{"compound": "orthorhombic CrF5", "space_group": "No. 57", "method": "r2SCAN+U+rVV10", "spacing between the uppermost valence band and the next one of like spin [eV]": 0.00}
{"compound": "orthorhombic Sr5In2Bi6", "space_group": "No. 55", "method": "r2SCAN+rVV10", "5s-projected electron count per In site in the occupied bands": 1.2, "normalized first moment of the occupied In 5s projected density of states about E_F [eV]": -5.61, "5p-projected electron count per In site in the occupied bands": 2.0, "6s-projected electron count per Bi site in the occupied bands": 1.8, "normalized first moment of the occupied Bi 6s projected density of states about E_F [eV]": -10.47, "6p-projected electron count per Bi site in the occupied bands": 4.2}
{"compound": "orthorhombic MgPd5Au6", "space_group": "No. 65", "method": "r2SCAN", "density of states at the Fermi level [per eV per atom]": 0.36}
{"compound": "monoclinic ScSb3S6", "space_group": "No. 11", "method": "r2SCAN+rVV10", "energy spacing of the two uppermost valence bands [eV]": 0.37}